compound, symmetry, observed, functional, result
barite-type SrBeF₄, -, -, r2SCAN, density ρ 3.94 g/cm³; energy above the convex hull of competing phases 13 meV/atom
CaIn₂, P6₃/mmc, -, r2SCAN+rVV10, density ρ 5.62 g/cm³; energy above the convex hull of competing phases -116 meV/atom; cohesive energy 3.10 eV atom⁻¹; electronic density of states at the Fermi level N(EF) 0.12 per eV per atom
CaSbTe2, P4/mmm, -, r2SCAN+rVV10, density ρ 5.47 g/cm³; energy above the convex hull of competing phases 105 meV/atom; cohesive energy 3.42 eV atom⁻¹; electronic density of states at the Fermi level N(EF) 0.34 per eV per atom
CaZn₂AsP, P2/m, -, r2SCAN, density ρ 4.62 g/cm³; energy above the convex hull of competing phases 4 meV/atom; cohesive energy 3.08 eV atom⁻¹
Ti2O3F, P4/mmm, "Ti2O3F (rutile, P42/mnm): density 4.26 g/cm³ (X-ray density, X-ray cell)", r2SCAN+rVV10, density ρ 4.33 g/cm³; energy above the convex hull of competing phases 69 meV/atom; cohesive energy 6.57 eV atom⁻¹; electronic density of states at the Fermi level N(EF) 0.22 per eV per atom
LiSCN, Pnma, -, r2SCAN+rVV10, density ρ 1.85 g/cm³; cohesive energy 4.76 eV atom⁻¹
ReTc₃, P6̄m2, -, r2SCAN, density ρ 13.90 g/cm³; energy above the convex hull of competing phases 1 meV/atom; cohesive energy 6.58 eV atom⁻¹; electronic density of states at the Fermi level N(EF) 0.87 per eV per atom
Zr₂N₂Se, P6₃/mmc, -, r2SCAN, density ρ 6.27 g/cm³; energy above the convex hull of competing phases -155 meV/atom; cohesive energy 6.59 eV atom⁻¹
HfF₄, C2/c, "density 7.13 g/cm³ (monoclinic), cohesive energy 5.97 eV per atom (heats of formation)", r2SCAN, density ρ 7.02 g/cm³; energy above the convex hull of competing phases 6 meV/atom; cohesive energy 6.05 eV atom⁻¹
Cs₂LiYCl₆, P3̄m1, Cs2LiYCl6 (Fm-3m): density 3.31 g/cm³, r2SCAN+rVV10, density ρ 3.29 g/cm³; energy above the convex hull of competing phases 27 meV/atom; cohesive energy 4.05 eV atom⁻¹
RaTa₂N₄, I4/mmm, -, r2SCAN, density ρ 8.69 g/cm³; cohesive energy 6.42 eV atom⁻¹
MgCdIn, P4mm, -, r2SCAN, density ρ 6.13 g/cm³; energy above the convex hull of competing phases 33 meV/atom; cohesive energy 1.78 eV atom⁻¹; electronic density of states at the Fermi level N(EF) 0.38 per eV per atom
Be₂SiO₄, R3̄, "density 3 g/cm³ (phenakite, natural, approximate)", r2SCAN, density ρ 2.97 g/cm³; energy above the convex hull of competing phases -14 meV/atom
Li₂HgSn, Fm3̄m, -, r2SCAN, density ρ 7.44 g/cm³; energy above the convex hull of competing phases 21 meV/atom; cohesive energy 2.06 eV atom⁻¹; electronic density of states at the Fermi level N(EF) 0.30 per eV per atom
BiSI, P3m1, "BiSI (paraelectric phase I, Pnma): density 6.75 g/cm³ (X-ray density)", r2SCAN+D4, density ρ 6.14 g/cm³; energy above the convex hull of competing phases 41 meV/atom
TmAg₂AsS₄, Cm, -, r2SCAN+rVV10, density ρ 6.06 g/cm³